Calculated properties

Formula  Space group  System  Method  Remark  Result
N in place of O at the 180° domain wall on (010) in polar orthorhombic (Pca21) HfO2  -  with the tetragonal pattern kept and the polar layers in register, at -1% biaxial strain across the polar axis, charge -1, defect at (0.25, 0.75, 0.25) of the non-polar parent's cell, 3-fold O site, one defect per 53 Å² of wall, wall moving with oxygen staying in its cation tetrahedron  PBEsol on r2SCAN+rVV10 geometries  not checked against measurements; the wall slides freely from some places; uncorrected for its images' field, which can attract the wall  ΔE_barrier for the DW to pass the defect, overall, easier direction 0.475 eV; Ea for domain-wall motion past the defect (overall, hard direction) 0.476 eV
BaRu₂Ge₂  #70  r2SCAN-optimized geometry with lattice parameters a < b < c  DFT-r2SCAN  -  ballistic-limit conductance per cross-sectional area, current crossing the (001) plane 0.0909 ×10¹⁵ S/m²; ballistic-limit conductance per cross-sectional area, current crossing the (100) plane 0.142 ×10¹⁵ S/m²; ballistic-limit conductance per cross-sectional area, current crossing the (010) plane 0.176 ×10¹⁵ S/m²; ballistic-limit conductance per cross-sectional area, current crossing the (110) plane 0.146 ×10¹⁵ S/m²; ballistic-limit conductance per cross-sectional area, current crossing the (101) plane 0.132 ×10¹⁵ S/m²; ballistic-limit conductance per cross-sectional area, current crossing the (011) plane 0.147 ×10¹⁵ S/m²
InP  -  V_P–V_In complex, charge +1, spin 1/2, about Cs symmetry, nucleus: In with 4 P at 2.54 to 2.57 Å, 2.56 Å from the atom with the most spin  DD-PBE0 on HSE06 geometries  the isotropic part lacks core polarization  isotropic hyperfine coupling constant a_iso for ¹¹⁵In -90.7 MHz; b(¹¹⁵In) (A∥ = a + 2b) -1.91 MHz
model SiOCH: methylated a-SiO₂, 2.8 Si-CH₃ nm⁻², 1.4 OH nm⁻²  -  reaction O-[C3H9Si]* + Ru(EtCp)2 → O-Ru(EtCp)* + [C3H9Si]EtCp (Ru(EtCp)2 = bis(ethylcyclopentadienyl)ruthenium) at a full inhibitor layer of (diethylamino)trimethylsilane (bound by SiMe3(NEt2) + H* → SiC3H9* + C4H11N; 0.7 per nm²), surface cell area 1.45 nm², p = 10 Pa  transition-state theory on rev-vdW-DF2//r2SCAN+rVV10  not checked against measurements; from a constrained structure, not a true saddle; one patch of a glass that a learned potential made; the final products' energy is unknown; the slab may have a lower form; with estimated vibrations  log10 of the net turnover frequency in s⁻¹ at 150 °C, neglecting competing reactions -45.2; log10 of the net turnover frequency in s⁻¹ at 250 °C, neglecting competing reactions -36.8; log10 of the net turnover frequency in s⁻¹ at 350 °C, neglecting competing reactions -31.1
CH* + OH* formation from CHOH* on the (101̄1) plane of ε-TaN with a terminating N layer  -  -  r2SCAN+rVV10//rev-vdW-DF2  the same calculation in rev-vdW-DF2 missed its lab check  ETS − EIS, with the adsorbed reactant as initial state 0.02 eV
Mo(NMe2)4 adsorbed on bare monoclinic WO3(001)  -  coverage 0.92 per nm², intact  r2SCAN+rVV10  the gap nearly closes, so it's sensitive to the cell and method  shortest bond length between an Mo atom of the adsorbate and an O atom of the surface 2.19 Å; largest Δr(Mo–N) upon adsorption 0.016 Å
P21/c HfO₂ with 12.5% of the cations replaced by Lu and 12.5% by Nb  -  zero external stress, random alloy modelled by one Hf₂₄Lu₄Nb₄O₆₄ SQS  DFT-HSE06  not checked against measurements  shortest axis of the pseudocubic unit cell 5.132 Å; bpc (apc ≤ bpc ≤ cpc) 5.180 Å; largest pseudocubic lattice parameter 5.312 Å
amorphous HfO₂ with 6.7 OH per 100 Å² of surface  -  reaction MoO2Cl2 → MoO2Cl* + Cl* at a full inhibitor layer of butanethiol (bound by BuSH + OH* → C4H9S* + H2O; 3.3 per nm²), surface cell area 1.19 nm², p = 10 Pa  transition-state theory on r2SCAN+rVV10  not checked against measurements; from a constrained structure, not a true saddle; one patch of a glass that a learned potential made; the product can fall back, so it assumes a further step that takes 1 s; with estimated vibrations  log10 of the net turnover frequency in s⁻¹ at 250 °C, neglecting competing reactions -7.2; log10 of the net turnover frequency in s⁻¹ at 400 °C, neglecting competing reactions -8.6; log10 of the net turnover frequency in s⁻¹ at 550 °C, neglecting competing reactions -9.5
F on O's site in amorphous Ga-Zn oxide (Ga:Zn = 1:1)  -  at an O site originally bonded to Ga at 1.79 Å, Zn at 1.90 Å, Zn at 1.95 Å, Fermi level at the conduction band minimum, against ½F2 and ½O2  DFT-r2SCAN  a learned potential made the glass; not checked against measurements; one site in one model  energy of formation for charge state +1 -0.57 eV
an isolated pair of neutral Ar and Zn atoms  -  lowest electronic state found, classical scattering by the repulsive part of the potential, by centre-of-mass energy  scalar-relativistic CCSD(T)  not checked against measurements  elastic momentum-transfer cross section Qm at 100 eV 3.38 Å²; elastic momentum-transfer cross section Qm at 300 eV 1.93 Å²; elastic momentum-transfer cross section Qm at 1000 eV 1.01 Å²; elastic momentum-transfer cross section Qm at 3000 eV 0.488 Å²
gaseous AlH2(NiPr2)  -  name: (diisopropylamido)dihydridoaluminium  ωB97M-V without VV10//ωB97X-D3(BJ)  not checked against measurements  average static electronic dipole polarizability 16.7 Å³
removal of AsH₃ from gaseous ZnCl₂(AsH₃) to leave ZnCl₂  -  -  B2GP-PLYP-D3(BJ)//ωB97X-D3(BJ)  not checked against measurements  BDE at 0 K 0.36 eV
substitutional Ni at a site 2.1 Å below the Cu(111) surface  -  -  r2SCAN+rVV10 on rescaled rev-vdW-DF2 geometries  the same calculation in rev-vdW-DF2 missed its lab check on pure metals  ΔE_subst with ferromagnetic Ni(s) as source and Cu(s) as sink 0.05 eV; impurity segregation energy, E(this site) − E(same site type 4.1 Å deep) 0.06 eV
vacancy-compensated Lu-doped Pca2₁ HfO₂, Lu on 18.8% of cation sites and vacancies on 4.69% of O sites  -  zero external stress, random alloy modelled by one Hf₂₆Lu₆O₆₁ SQS  DFT-r2SCAN  not checked against measurements; the polar phase is strongly distorted; a more distorted form of the stress-free polar phase is lower  unit-cell edge length a 5.213 Å; cell length b 5.079 Å; lattice constant c 5.129 Å
the gas-phase dissociation SbI3 → SbI2 + I  -  -  PBE0-D3(BJ)//ωB97X-D3(BJ)  not checked against measurements  BDE at 0 K 2.10 eV
adsorbed CH₃NC(CH₃)NC on Ir(111)  -  -  rev-vdW-DF2  -  closest C(ads)–Ir(surf) contact 2.01 Å; closest N(ads)–Ir(surf) contact 2.06 Å; d_max(C-N) within the adsorbate 1.45 Å; C–C bond distance in the adsorbate 1.50 Å
amorphous Si3N4 with 4.3 NH2 and 4.3 NH per nm²  -  reaction N-H* + Ru(EtCp)2 → N-Ru(EtCp)* + EtCpH (Ru(EtCp)2 = bis(ethylcyclopentadienyl)ruthenium) at a full inhibitor layer of butylamine (bound by BuNH2 → C4H11N*; 1.7 per nm²), less one molecule per cell,, 1.16 nm² cell, gas at 10 Pa  transition-state theory on HSE06-D3(BJ)//r2SCAN+rVV10  not checked against measurements; an unconfirmed saddle; its edge-sharing tetrahedra may be unusually reactive; one patch of a glass that a learned potential made; the separated products may be too high; the slab has a lower form; with estimated vibrations  log10 of the net turnover frequency in s⁻¹ at 150 °C, neglecting competing reactions -21.6; log10 of the net turnover frequency in s⁻¹ at 250 °C, neglecting competing reactions -17.8; log10 of the net turnover frequency in s⁻¹ at 350 °C, neglecting competing reactions -15.1
MoSi₂  #139  randomly distributed Si vacancies, 5.8 defects per 100 lattice sites, i.e. 9% of the Si sublattice, static lattice, directionally averaged  PBEsol + Kubo-Greenwood  not checked against measurements; the host has few or slow carriers, so it may be off severalfold  residual (zero-temperature) resistivity 186 micro-ohm cm; residual electrical resistivity normalized by defect concentration 32 μΩ cm per % of sites
a-Ga-Zn-O (cation ratio Ga:Zn = 1:2)  -  O atom (bonded to 2 Ga and 2 Zn; 3.88 Å from the defect) at an O vacancy (charge +2; the missing O was bonded to 1 Ga and 3 Zn; nearest metals Ga at 2.1 Å, Zn at 2.2 Å, Zn at 2.4 Å, Zn at 3.1 Å and Zn at 3.1 Å)  DFT-r2SCAN  such values missed their lab check; a learned potential made the glass  ¹⁷O quadrupolar coupling constant C_Q 4.19 MHz; asymmetry parameter η of the electric field gradient tensor 0.42
*WO(OH) → *WO₂ + *H over W(110)  -  -  optB88-vdW//rev-vdW-DF2  this method puts whole depositions too far uphill  ΔE_rxn (species adsorbed separately) -0.73 eV
AuAl₂  #225  C1 (fluorite) structure, fully relaxed tensile deformation in the [111] direction  RPBE  not checked against measurements  engineering strain corresponding to the ideal tensile strength 22.5 %
Mo (110), bare  -  reaction MoO2Cl2 → MoO2Cl* + Cl* at a full inhibitor layer of trimethoxy(phenyl)silane (bound by SiPh(OMe)3 → SiC9H13O3* + ½ H2; 1.3 per nm²), less one molecule per cell,, surface cell area 1.54 nm², p = 10 Pa  transition-state theory on optB88-vdW//r2SCAN+rVV10  not checked against measurements; an upper limit; with estimated vibrations  log10 of the net turnover frequency in s⁻¹ at 250 °C, neglecting competing reactions 4.2; log10 of the net turnover frequency in s⁻¹ at 400 °C, neglecting competing reactions 4.2; log10 of the net turnover frequency in s⁻¹ at 550 °C, neglecting competing reactions 4.1
bare (100)-oriented MgO substrate  -  etch step COF2(g) → COF (on 1 Mg and 1 O) + F (on 2 Mg) (COF2 breaking its C-F bond), simulation box with 1.41 nm² in-plane area  HSE06-D3(BJ)//r2SCAN+rVV10  not checked against measurements; a lower path may exist; the path starts from an adduct; the saddle covers only a later part of the step; the saddle may be that of another motion  ΔE‡ relative to the initial state of the path 0.73 eV; TS energy relative to isolated reactants -0.72 eV
gas-phase dissociative ionization e⁻ + SiI(OMe)2 → SiI(OMe) + OCH3⁺ (rearranged) + 2 e⁻  -  -  ωB97M-V//ωB97X-D3(BJ)  not checked against measurements  thermodynamic energy threshold E_thr at 0 K 9.93 eV
isolated system of two neutral copper atoms  -  lowest state found, head-on (180° c.m. scattering), c.m. energies  scalar-relativistic MP2  not checked against measurements; less sure, as one determinant describes the pair poorly  distance of closest approach at 30 eV 1.223 Å
InGaZnO₄  #10  P_O defect, cation-ordered structure, lowest-energy configuration for each charge state  DFT-HSE06  not checked against measurements  formation energy relative to the unstrained crystal at -1.5% hydrostatic volume strain, charge +1, Fermi energy at the valence band edge 313 meV; formation energy relative to the unstrained crystal at +1.5% hydrostatic volume strain, charge +1, Fermi energy at the valence band edge -336 meV; ΔE_form (-2% biaxial strain, (001) plane, q = +1, EF at VBM) -82 meV; ΔE_form (+2% biaxial strain, (001) plane, q = +1, EF at VBM) -2 meV; change in defect formation energy at -1% strain under uniaxial stress along [100], charge state +1, Fermi level at the VBM -4 meV; change in defect formation energy at +1% strain under uniaxial stress along [100], charge state +1, Fermi level at the VBM 2 meV
amorphous indium gallium zinc oxide with an atomic ratio of In:Ga:Zn = 1:3:6  -  O atom (bonded to 1 In, 1 Ga and 1 Zn; to 2 In, 1 Ga and 1 Zn without the defect; 3.47 Å from the defect) at interstitial H (charge -1; as a hydroxyl; nearest metals Zn at 2.4 Å, Zn at 2.7 Å, In at 2.7 Å, In at 2.7 Å and In at 2.8 Å)  LAK on r2SCAN geometries  such values missed their lab check; a learned potential made the glass; metals trap two of the electrons, and in HSE06 such forms are almost never as stable as charge +1; includes a lasting rearrangement of the glass  ¹⁷O quadrupolar coupling constant C_Q 4.08 MHz
amorphous indium gallium zinc oxide with an atomic ratio of In:Ga:Zn = 4:1:1  -  In atom (neighbours O at 2.08, 2.19, 2.20, 2.21 and 2.25 Å; nearest metal Zn at 3.01 Å; 5.06 Å from the defect) at an O vacancy (charge +1; the missing O was bonded to 2 In and 1 Ga; nearest metals In at 1.9 Å, In at 2.0 Å, Ga at 2.8 Å, In at 3.2 Å and In at 4.0 Å)  DFT-r2SCAN  not checked against measurements; a learned potential made the glass; it may ionize in a larger cell; this method's Ga and In couplings were 30 to 70% too small in two measured radicals; the isotropic part lacks core polarization; this form is never the stable one in HSE06  Fermi contact term for ¹¹⁵In 94.0 MHz; principal value of A(¹¹⁵In) with the smallest magnitude 92.9 MHz; principal value of A(¹¹⁵In) with the second-largest magnitude 93.1 MHz; largest-magnitude principal value of the ¹¹⁵In hyperfine tensor 96.0 MHz
zinc-blende GeSi  -  Zn_Si defect, ordered structure, -2 charge state  PBEsol (partly with r2SCAN force constants) + T-matrix  not checked against measurements; the real, disordered material conducts heat much less well  ν_res for phonon scattering 2.0 THz
amorphous indium gallium zinc oxide with an atomic ratio of In:Ga:Zn = 2:1:1  -  Zn atom (bonded to 4 O; 1.80 Å from the defect) at an O vacancy (charge +2; the missing O was bonded to 2 In and 2 Zn; nearest metals Zn at 1.8 Å, Zn at 2.1 Å, In at 2.3 Å, In at 2.7 Å and Ga at 3.3 Å)  HSE06 on r2SCAN geometries  such values missed their lab check; a learned potential made the glass; includes a lasting rearrangement of the glass  ⁶⁷Zn quadrupolar coupling constant C_Q -30.1 MHz
aqueous cleavage of the Sb-O bond of Sb(OH)2-OSb(OH)2 (a cluster model of the native oxide of a III-V compound of Sb) by H2O2 (keeping its O-O bond)  -  extra explicit waters: 3, etchant: 1 M, mechanism: associative  PBE0-D3(BJ)/SMD//B3LYP-D4  this method missed its lab check; no saddle was found, so a constrained structure stands in for it  ΔG of TS2 vs. separated reactants (Sb–O cleavage, 25 °C) 29.6 kJ mol⁻¹
gaseous InMe(acac)⁺  -  cation of: (acetylacetonato)(methyl)indium  ωB97M-V//ωB97X-D3(BJ)  -  multiplicity of the electronic ground state 1